Simulation summary

* Bi2P2S3 in R-3m, No. 166: r2SCAN density of states within about 0.2 eV of the Fermi energy 0.261 states/eV per atom
* Mg2GeSiO6 in R3, No. 146: PBE E_form -2.38 eV/atom
* In4Cu7Ni in P-3m1, No. 164, at 4 GPa: r2SCAN density of states within about 0.4 eV of the Fermi energy 0.246 states/eV per atom
* WCaO3 in Pm-3m, No. 221, at 6 GPa: r2SCAN density of states within about 0.2 eV of the Fermi energy 0.309 states/eV per atom
* InCuF4 in Cmmm, No. 65, +5.4% shear strain between [010] and [100]: r2SCAN net spin moment 0.02 μB per atom
* ordered Sn0.25Si0.75O2 in C2/m, No. 12, +4.5% shear strain between [100] and [010]: HSE06@PBE calculated minimum direct energy gap 4.983 eV
* NiMoTi2 in Fm-3m, No. 225: PBEsol density of states within about 0.2 eV of the Fermi energy 0.535 states/eV per atom, average Fermi velocity 3.469 10⁵ m/s
* ordered Mg0.25Zn0.75O in P-43m, No. 215, -1.5% uniaxial strain along [001]: PBE average volume per atom 12.3 Å^3/atom
* Ir2PdGeSi2 in P4mm, No. 99, at 4 GPa: MACE-MPA-0 (machine-learned potential) average volume per atom 14.2 Å^3/atom
* CaBa3Sb2O in P4/mmm, No. 123: PBE calculated band gap 0.00 eV
* ordered In0.5Al0.5Sb in Pmn2_1, No. 31, +0.75% biaxial strain in the (100) plane: PBE average volume per atom 33.7 Å^3/atom
* MnNaF4 in P2_1/c, No. 14, +3% biaxial strain in the (001) plane, other dimensions held: PBE net spin moment 0.67 μB per atom